Computed values

| compound | symmetry | system | theory | remark | result |
|---|---|---|---|---|---|
| aqueous cleavage of the Si-Si bond of Si(OH)-Si at a corner of a ten-atom cage cut from silicon and capped with H, as on a (111) face (a cluster model of silicon) by water (helped by NH3) | - | 3 additional explicit water molecules, 1 M etchant, direct pathway without adduct formation | PBE0-D3(BJ)/SMD//B3LYP-D4 | this method missed its lab check; the change with temperature is unreliable | log10 of the reaction rate per bond in 1/s from the Eyring equation at 80 °C with 1 M etchant 2.5 |
| a bilayer of PtSSe (S-Pt-Se from the bottom) on PtSe2 in AbC BaC stacking | - | sites lettered from the bottom, anions in capitals, strained to a common lattice | rev-vdW-DF2 | not checked against measurements | valence band maximum with respect to the top-surface vacuum level -5.026 eV; CB edge position vs. top vacuum level -4.496 eV |
| CH3OH adsorbed on Rh(111) precovered with 2.5 Me-amd per nm² | - | 1.57 nm² cell, Me-amd: N,N'-dimethylacetamidinate | r2SCAN+rVV10//rev-vdW-DF2 | the same calculation in rev-vdW-DF2 missed its lab check on clean surfaces; the slab's lower magnetic state isn't used | ΔE_ads (negative for stable adsorption) -0.82 eV |
| rock salt PbSe | - | Zr atom occupying a Pb lattice site | DD-RSH-CAM | a further charge may be stable; this method missed its lab check | max. stable charge state q 2 e; lower end of the stable charge-state range 0.00 e |
| theta-Al2O3 | C2/m | interstitial Fe, in the lowest form on its migration path | r²SCAN | a rival form or path lies close; the supercell may bias an open shell's anisotropy; not checked against measurements | lowest principal value of the defect elastic dipole, q = +3, Fermi energy at the valence-band maximum (expansion positive) 14.1 eV; intermediate principal value of the force dipole tensor (elastic dipole, positive for dilation of the crystal) in the +3 charge state, EF at the valence band top 20.7 eV; maximum eigenvalue of the elastic dipole tensor Pij for q = +3 and EF = E_VBM (positive = expansive) 27.8 eV |
| AlClI* → AlCl* + I* step on the (001) face of Al/Cu-terminated η2-CuAl, indexed with b < c < a | - | - | harmonic transition-state theory on optB88-vdW//rev-vdW-DF2 | the same calculation in rev-vdW-DF2 missed its lab check on barriers | log10 of the rate constant of the forward reaction in s⁻¹ at 200 °C 9.9; log10 of the rate constant of the forward reaction in s⁻¹ at 300 °C 10.4; log10 of the rate constant of the forward reaction in s⁻¹ at 400 °C 10.7; log10 of the backward rate constant in site⁻¹ s⁻¹ at 300 °C and unit coverages 8.9 |
| 3C-SiC | F-43m | Rh atom occupying a Si lattice site, 3C polytype, charge -1, spin 1, about Cs symmetry, nucleus: C with 4 Si at 1.88 to 1.90 Å, 4.76 Å from the atom with the most spin, mean of 4 alike, the lower in isotropic coupling's size of 2 such | HSE06 | the ground state is unsure | isotropic ¹³C hyperfine coupling constant 5.93 MHz; dipolar part of the ¹³C hyperfine interaction, (A∥ − A_iso)/2 0.37 MHz; ∫(ρ↑ − ρ↓) dV over the atom's Voronoi cell 0.007 electrons; PAW-sphere s spin population of the atom 0.002 electrons; integrated p spin density inside the atomic PAW sphere 0.003 electrons |
| baddeleyite-type HfO2 | - | interstitial H adjacent to a native O interstitial, total magnetic moment 1 μB for q = -2 and 0 μB for q = -3, metastable configuration at q = -2 | r²SCAN | one charge is never the lowest (negative U); the pair isn't bound at some charges | generalised configuration coordinate offset ΔQ between the -2 and -3 charge states 3.04 amu^½ Å; largest shift in atomic position between the relaxed -2 and -3 charge states 0.40 Å |
| amorphous Ga-Zn oxide (Ga:Zn = 5:1) | - | O atom (bonded to 3 Ga and 1 Zn; 3.19 Å from the defect) at interstitial H (charge -1; as H on metal; nearest metals Ga at 1.6 Å, Ga at 2.3 Å, Ga at 2.6 Å, Ga at 3.0 Å and Ga at 3.2 Å) | LAK on r2SCAN geometries | such values missed their lab check; a learned potential made the glass; usually not the lowest form at this charge | nuclear quadrupole coupling constant C_Q of ¹⁷O -1.81 MHz |
| AlN | - | Mg atom occupying an Al lattice site adjacent to an Y atom occupying an Al lattice site, charge 0, spin 1/2, about Cs symmetry, nucleus: Al with 4 N at 1.85 to 1.88 Å, 1.87 Å from the atom with the most spin, mean of 2 alike | DD-PBE0 on HSE06 geometries | the isotropic part lacks core polarization | isotropic component of the aluminum-27 hyperfine interaction -26.1 MHz; ²⁷Al dipolar hyperfine coupling b (A∥ = a_iso + 2b) 0.78 MHz |
| MgO | Fm-3m | B on Mg's site next to Li on Mg's site, charge +1, spin 1/2, about Cs symmetry, nucleus: Mg with 6 O at 2.04 to 2.14 Å, 2.14 Å from the atom with the most spin, mean of 2 alike | PBEsol on HSE06 geometries | HSE06, which gave the structure, may spread the hole too far; the isotropic part lacks core polarization | isotropic part of the ²⁵Mg hyperfine tensor 1.85 MHz; b(²⁵Mg) = (A∥ − a)/2 -0.10 MHz |
| CH4 adsorbed on GaN(0001) with 3/4 ML Cl (three Cl per four top Ga atoms) | - | molecular adsorbate, areal density 0.95 nm⁻² | ωB97M-V//r2SCAN+rVV10 | not checked against measurements; the slab has an unscreened polarization field | binding energy to the surface (negative if bound) -0.13 eV |